With DFT-r2SCAN, we obtain for a neutral O interstitial (Oᵢ) in Hf₃ZrO (space group P1) (30-atom host supercell, chemical potentials taken from the elemental phases) (remark: doubtful) a formation energy of -5.61 eV.
Calculations on an atomically thin sheet of ordered ZrS₀.₅Se₁.₅ (space group Pmn2₁) (layer count 1) with HSE06+D3 yield an electron affinity of 5.03 eV.